[DFT (PBE)] TaGeC2 (P63mc), (10-10) surface, 14.1 Å film (remark: doubtful: it includes the strain energy of another functional's geometry): surface energy σ = 1.6 J m-2
[Stillinger-Weber (force field)] ZnHgTe₂ (R3m, No. 160), (11-20) slab, 11.3 Å thick film: surface energy σ = 0.5 J m-2
[r2SCAN meta-GGA] GaSb (I-4m2), (100) surface, 10.9 Å film: surface energy σ = 0.3 J m-2
[DFT (PBE)] InGa2Al3Sb6 (C2), (100) surface, 6.7 Å film: surface energy σ = 0.5 J m-2
[DFT (PBE)] L12 ZnPt₃ (Pm-3m, No. 221), (111) slab, 6.8 Å thick film: surface energy σ = 1.4 J m-2
[LDA+U] hexagonal Gd₂O₃ (P-3m1, No. 164), (0001) slab, 17.5 Å thick film (remark: doubtful: it includes the strain energy of another functional's geometry): surface energy σ = 1.1 J m-2
[DFT (PBE)] TaWO₄ (Cmmm, No. 65), (010) slab, 14.2 Å thick film: surface energy σ = 1.2 J m-2
[SevenNet-l3i5 (machine-learned potential)] SrZnAlSi2 (P3m1), (11-20) surface, 8.3 Å film: surface energy σ = 0.8 J m-2
[DFT (PBE)] TaWMo₂ (Cmm2, No. 35), (010) slab, 4.6 Å thick film: surface energy σ = 2.7 J m-2
[DFT (PBEsol)] PdS₂ (Pbca, No. 61), (010) slab, 5.6 Å thick film: surface energy σ = 0.4 J m-2
[r2SCAN meta-GGA] TiNiGe (Pnma, No. 62), (010) slab, 5.6 Å thick film: surface energy σ = 2.4 J m-2
[DFT (PBEsol)] PbSn₄Se₅ (I4/mmm, No. 139), (100) slab, 6.3 Å thick film: surface energy σ = 0.5 J m-2
[BLYP] LuYO₃ (P3m1, No. 156), (11-20) slab, 5.4 Å thick film (remark: doubtful: it includes the strain energy of another functional's geometry): surface energy σ = 1.3 J m-2
[DFT (PBEsol)] Ti2CO (R-3m), (11-20) surface, 9.0 Å film: surface energy σ = 2.8 J m-2
[PET-MAD-S 1.6 (machine-learned potential)] hexagonal Na₃Bi (P6₃/mmc, No. 194), (0001) slab, 11.2 Å thick film: surface energy σ = 0.4 J m-2
[MACE-MPA-0 (machine-learned potential)] TaMo (Cmmm, No. 65), (010) slab, 7.0 Å thick film: surface energy σ = 2.7 J m-2
[DFT (PBEsol)] BAlNP (R3m), (11-20) surface, 4.7 Å film: surface energy σ = 1.7 J m-2
[r2SCAN meta-GGA] Hf5ZrN6 (C2/m), (100) surface, 9.7 Å film (remark: doubtful: it includes the strain energy of another functional's geometry): surface energy σ = 2.9 J m-2
[DFT (PBE)] TaV (Cmmm, No. 65), (100) slab, 9.7 Å thick film: surface energy σ = 2.4 J m-2
[rev-vdW-DF2] AgPt₃Au₂ (C2, No. 5), (100) slab, 7.0 Å thick film (remark: doubtful: it includes the strain energy of another functional's geometry): surface energy σ = 1.4 J m-2
[DFT (PBEsol)] rocksalt NaBr, (110) slab, 12.5 Å thick film: surface energy σ = 0.3 J m-2 [experimental value: NaBr (Fm-3m): surface energy = 0.178 J/m² ((001) face, extrapolated to 0 K, cleavage or contact angle)]
[DFT (PBE)] CuO (P42/mmc), (101) surface, 7.7 Å film: surface energy σ = 0.6 J m-2
[DFT (PBE)] ScVSi₄ (F222, No. 22), (110) slab, 4.2 Å thick film: surface energy σ = 1.3 J m-2
[r2SCAN+rVV10] MnFe₂Co₂ (Immm, No. 71), (001) slab, 6.1 Å thick film (remark: doubtful: it includes the strain energy of another functional's geometry): surface energy σ = 3.0 J m-2